Simulation summary

| formula | symmetry | case | functional | remark | result |
|---|---|---|---|---|---|
| InAl₂N₂As | I4̄m2, no. 119 | zinc dopant on an indium site, 1 out of 5 | RPBE | - | electronic DOS in a window of about ±0.4 eV centered on the Fermi energy 0.175 states/eV per atom |
| HfWC | P3m1 | F substituting for C, 1 in 9 | r2SCAN | - | electronic DOS in a window of about ±0.4 eV centered on the Fermi energy 0.410 states/eV per atom |
| Pb₂RuTaO₆ | P4/mmm, no. 123 | - | PBEsol | - | electronic DOS in a window of about ±0.4 eV centered on the Fermi energy 0.293 states/eV per atom; spin polarisation in the vicinity of the Fermi level -29.92 %; maximum local spin moment 0.564 μ_B |
| Ti₂AlCu | P4/mmm, no. 123 | neutral hydrogen interstitial defect, 32 atoms per supercell | LDA | - | electronic DOS in a window of about ±0.4 eV centered on the Fermi energy 0.896 states/eV per atom |
| ZrTi₂ | P6/mmm, no. 191 | - | PBE | - | electronic DOS in a window of about ±0.4 eV centered on the Fermi energy 1.144 states/eV per atom |
| ZrNbO₄ | P4̄m2, no. 115 | neutral zirconium on the niobium site, 24 atoms per supercell | r2SCAN | - | electronic DOS in a window of about ±0.4 eV centered on the Fermi energy 0.408 states/eV per atom |
| Fe₃Co₂Ni | P4/mmm, no. 123 | - | LDA | doubtful | electronic DOS in a window of about ±0.4 eV centered on the Fermi energy 1.814 states/eV per atom; spin polarisation in the vicinity of the Fermi level -35.51 %; maximum local spin moment 2.596 μ_B |
| LiFeP | P4/nmm | - | r2SCAN | - | electronic DOS in a window of about ±0.4 eV centered on the Fermi energy 0.547 states/eV per atom |
| TaAsCl | P-6m2 | - | LDA | - | electronic DOS in a window of about ±0.4 eV centered on the Fermi energy 0.469 states/eV per atom |
| ZrSnSe4 | P2/m | P substituting for Se (next to 2 Sn and 1 Zr), 1 in 16 | LDA | - | electronic DOS in a window of about ±0.4 eV centered on the Fermi energy 0.303 states/eV per atom |
| ScZnSi | P6̄m2, no. 187 | - | LDA | - | electronic DOS in a window of about ±0.4 eV centered on the Fermi energy 0.400 states/eV per atom |
| Rh3IrO8 | C2/m | neutral Rh vacancy (site 2 of 2), 24-atom cell | SCAN | - | electronic DOS in a window of about ±0.4 eV centered on the Fermi energy 0.641 states/eV per atom |
| Co₃NiSi₈ | Pm3̄m, no. 221 | antimony dopant on a silicon site, 1 out of 16 | LDA | - | electronic DOS in a window of about ±0.4 eV centered on the Fermi energy 0.229 states/eV per atom |
| Ta3Ge4Si2 | C222 | - | PBEsol | - | electronic DOS in a window of about ±0.4 eV centered on the Fermi energy 0.318 states/eV per atom |
| NiTeSe | P3m1, no. 156 | cobalt dopant on a nickel site, 1 out of 9 | r2SCAN+rVV10 | - | electronic DOS in a window of about ±0.4 eV centered on the Fermi energy 0.431 states/eV per atom |
| Pd4Se3S5 | R3 | I substituting for S (site 3 of 3), 20% I | PBEsol | - | electronic DOS in a window of about ±0.4 eV centered on the Fermi energy 0.596 states/eV per atom |
| TiBiAl2O6 | R3 | - | PBE | - | electronic DOS in a window of about ±0.4 eV centered on the Fermi energy 0.355 states/eV per atom; spin polarisation in the vicinity of the Fermi level 97.98 %; maximum local spin moment 0.679 μ_B |
| SnC | P3m1, no. 156 | nitrogen dopant on a carbon site (site 1 of 3), 16.7% N doping | PBEsol | - | electronic DOS in a window of about ±0.4 eV centered on the Fermi energy 0.224 states/eV per atom |
| CuZnS₂ | P4̄m2, no. 115 | - | TPSS | - | electronic DOS in a window of about ±0.4 eV centered on the Fermi energy 0.590 states/eV per atom |
| Rb₃Bi | P6₃/mmc, no. 194 | - | PBE | - | electronic DOS in a window of about ±0.4 eV centered on the Fermi energy 0.143 states/eV per atom |
| GaAlNAs | R3m | neutral As vacancy, 28-atom cell | PBE | - | electronic DOS in a window of about ±0.4 eV centered on the Fermi energy 0.127 states/eV per atom |
| C14 MgZn₂ | - | - | LDA | - | electronic DOS in a window of about ±0.4 eV centered on the Fermi energy 0.257 states/eV per atom |
| LaPtInSi₂ | Pmm2, no. 25 | germanium dopant on a silicon site (site 3 of 4), 12.5% Ge doping | PBE | - | electronic DOS in a window of about ±0.4 eV centered on the Fermi energy 0.355 states/eV per atom |
| CaHfIrZn | F4̄3m, no. 216 | neutral iridium on the zinc site, 32 atoms per supercell | PBEsol | - | electronic DOS in a window of about ±0.4 eV centered on the Fermi energy 0.541 states/eV per atom |